Ta5N6 (P63/mcm), Al on Ta's site, the lowest of the inequivalent sites / RPBE on r2SCAN geometries (remark: not checked against measurements) / solution energy (against bulk Al and bulk Ta) -0.59 eV
interstitial Cu impurity in hydrogenated silicon carbonitride dielectric (amorphous SiCN:H, [H] = 39 at.%), charge q = -1, E_F − E_VBM = E_g/2, mean of the per-cell minimum-energy sites / HSE06 on r2SCAN geometries (remark: not checked against measurements; the glass is a bond-switching model) / solution energy (against a free Cu atom) -1.23 eV
P2O5-SiO2 glass with an atomic ratio Si:P of 8:1 (model composition Si32P4O74), one CO molecule, lowest-energy interstitial site of one cell, centre 3.19 Å from the nearest pristine host atom, shortest contact with the host C···O 3.13 Å / r2SCAN+rVV10 (remark: not checked against measurements; the glass is a bond-switching model) / solution energy (from the free gas, negative if bound) -0.33 eV / zero-point correction to the solution energy 0.02 eV
added K atom in a-TiO2, charge q = +1, E_F − E_VBM = E_g/2, mean of the per-cell minimum-energy sites / r2SCAN (remark: not checked against measurements; a learned potential made the glass) / solution energy (against bulk K) -3.35 eV / solution energy (against a free K atom) -4.20 eV
PtAl2 (Fm-3m), carbon trapped by the aluminum vacancy, C next to 4 Al and 1 Pt, host Pt displaced off the lattice sites, including the vacancy's formation, C taken from diamond, removed Al referred to the pure element / RPBE on rescaled r2SCAN geometries (remark: not checked against measurements) / solution energy (without zero-point energy) 3.77 eV
OsAl (Pm-3m), Cl trapped at a vacancy of Os, Cl next to 8 Al and 5 Os, including the vacancy's formation, Cl taken from Cl2 gas, removed Os referred to the pure element / PBEsol on rescaled r2SCAN geometries (remark: not checked against measurements) / solution energy (without zero-point energy) 2.67 eV / solution energy (with zero-point energy from r2SCAN) 2.68 eV
amorphous ZrO2, one H2 molecule, at one cell's lowest site, centred 2.39 Å from the nearest atom of the undisturbed glass, closest contact H to O 2.18 Å / r2SCAN on r2SCAN+rVV10 geometries (remark: not checked against measurements; a learned potential made the glass; for the intact gas, which may also react with the glass) / solution energy (from the free gas, negative if bound) 0.16 eV
NbB2 (P6/mmm), interstitial Co atom / RPBE on r2SCAN geometries (remark: not checked against measurements; it pushes an atom of B off its site) / solution energy (against bulk Co) 4.40 eV
Co (Fm-3m), C–vacancy complex, FM, C–Co CN = 5, incl. E_f(vacancy), μ_C from CH4 less the released H2 / r2SCAN on rescaled RPBE geometries (remark: not checked against measurements; this functional tends to overestimate metals' moments) / solution energy (without zero-point energy) 4.31 eV / solution energy (with zero-point energy from RPBE) 3.74 eV
hydrogenated amorphous silicon nitride (a-SiN:H, 20 at.% H, Si44N62H26 supercell), one Ar atom, lowest-energy interstitial site of one cell, centre 2.16 Å from the nearest pristine host atom, shortest contact with the host Ar···H 2.31 Å / r2SCAN on r2SCAN+rVV10 geometries (remark: not checked against measurements; the glass is a bond-switching model) / solution energy (from the free gas, negative if bound) 0.68 eV
RuAl (Pm-3m), Au incorporated on the Ru sublattice, rich conditions defined by equilibrium with the elemental solids or by vacancy formation energies falling to zero, other intermetallic or compound phases disregarded / RPBE on r2SCAN geometries (remark: not checked against measurements) / solution energy (Ru-rich, Au from bulk Au) -0.12 eV / solution energy (Al-rich, Au from bulk Au) -1.39 eV
an extra La atom in hydrogenated amorphous silicon nitride (SiN:H) with 20% H, charge +2, Fermi level at mid-gap, mean over cells' lowest sites / DD-PBE0 on r2SCAN geometries (remark: not checked against measurements; the glass is a bond-switching model; charge or spin leaves the guest in some cells; the guest binds to a flaw of the glass in some cells; this method may prefer other sites) / solution energy (against a free La atom) -4.96 eV